At the RPBE//r2SCAN+rVV10 level, the reaction Hf* + 4 F* + SiH4(g) → Hf vacancy + HfHF3(g) + SiH3F(g) at a top Hf atom (originally bonded to 5 F and 1 O) on amorphous HfO2 (6.7 F nm⁻²) (1.19 nm² slab cell) (remark: r2SCAN+rVV10 missed its lab check on which materials etch; one patch of a glass that a learned potential made; the surface is metastable, as it has a lower form) shows an overall reaction energy per atom removed of 2.53 eV. At the rev-vdW-DF2//r2SCAN+rVV10 level, the reaction Sn* + 4 F* + 3 Hacac(g) → Sn vacancy + SnF(acac)3(g) + 3 HF(g) at a top Sn atom (originally bonded to 5 O and 1 F) on fluorinated rutile SnO2(110), with 9.3 F per nm² (1.29 nm² cell) (remark: r2SCAN+rVV10 missed its lab check on which materials etch; sensitive to the slab's thickness) shows an overall reaction energy per atom removed of 4.66 eV. At the HSE06-D3(BJ)//r2SCAN+rVV10 level, the reaction Al* + 3 F* + 2 H(Me2amd)(g) → AlF(Me2amd)2(g) + 2 HF(g) (Me2amd = N,N'-dimethylacetamidinate) at the added Al atom (originally bonded to 5 F) on alpha-AlF3 (01-12) slab with one surplus AlF3 formula unit on the surface (1.92 nm² slab cell) (remark: r2SCAN+rVV10 missed its lab check on which materials etch) shows an overall reaction energy per atom removed of 3.26 eV. At the rev-vdW-DF2//r2SCAN+rVV10 level, the reaction Al* + 3 F* + 3 SiI4(g) → Al vacancy + AlI3(g) + 3 SiFI3(g) at a top Al atom (originally bonded to 2 O and 2 F) on amorphous Al2O3 (7.2 F nm⁻²) (1.11 nm² slab cell) (remark: r2SCAN+rVV10 missed its lab check on which materials etch; one patch of a glass that a learned potential made; the surface is metastable, as it has a lower form) shows an overall reaction energy per atom removed of 2.27 eV. According to r2SCAN+rVV10, the reaction Ni* + 2 Cl* + C2H6(g) → Ni vacancy + NiCl(C2H5)(g) + HCl(g) at a top Ni atom (originally bonded to 5 Cl) on NiCl2(10-14) (1.44 nm² cell) (remark: this method missed its lab check on which materials etch; another spin state is close in energy) has an overall reaction energy per atom removed of 5.04 eV. At the rev-vdW-DF2//r2SCAN+rVV10 level, the reaction Hf* + 4 F* + 3 Hhfac(g) → Hf vacancy + HfF(hfac)3(g) + 3 HF(g) at a top Hf atom (originally bonded to 6 F) on HfF4(100) (1.52 nm² slab cell) (remark: r2SCAN+rVV10 missed its lab check on which materials etch) shows an overall reaction energy per atom removed of 2.44 eV. According to r2SCAN+rVV10, the reaction Zn* + 2 Cl* + Hacac(g) → Zn vacancy + ZnCl(acac)(g) + HCl(g) at a top Zn atom (originally bonded to 4 Cl) on δ-phase ZnCl2(100) (1.82 nm² slab cell) (remark: this method missed its lab check on which materials etch) has an overall reaction energy per atom removed of 2.65 eV. According to rev-vdW-DF2//r2SCAN+rVV10, the reaction Mg* + 2 Cl* + HI(g) → Mg vacancy + MgClI(g) + HCl(g) at a top Mg atom (originally bonded to 5 Cl) on MgCl2(10-14) (1.56 nm² cell) (remark: r2SCAN+rVV10 missed its lab check on which materials etch) has an overall reaction energy per atom removed of 3.02 eV. According to r2SCAN+rVV10, the reaction Zr* + 4 F* + 4 Hacac(g) → Zr vacancy + Zr(acac)4(g) + 4 HF(g) at a top Zr atom (originally bonded to 6 F) on β-ZrF4 (-111) surface (1.80 nm² slab cell) (remark: this method missed its lab check on which materials etch) has an overall reaction energy per atom removed of 2.81 eV. According to ωB97M-V//r2SCAN+rVV10, the etch reaction ScF3(s) + 3 CH4(g) → Sc(CH3)3(g) + 3 HF(g) of bulk ScF3 crystal (Pm-3m) (remark: only r2SCAN+rVV10 has a lab check's verdict) has an overall reaction energy per atom removed of 11.71 eV. At the RPBE//r2SCAN+rVV10 level, the reaction Ga* + 3 F* + 3 SiCl4(g) → Ga vacancy + GaCl3(g) + 3 SiFCl3(g) at a top Ga atom (originally bonded to 5 F) on fivefold site of GaF3(01-12) (2.01 nm² slab cell) (remark: r2SCAN+rVV10 missed its lab check on which materials etch) shows an overall reaction energy per atom removed of -0.19 eV. At the ωB97M-V//r2SCAN+rVV10 level, the reaction La* + 3 F* + 2 SiH4(g) → La vacancy + LaH2F(g) + 2 SiH3F(g) at a top La atom (originally bonded to 9 F) on LaF3(0001) (1.33 nm² slab cell) (remark: r2SCAN+rVV10 missed its lab check on which materials etch) shows an overall reaction energy per atom removed of 9.15 eV.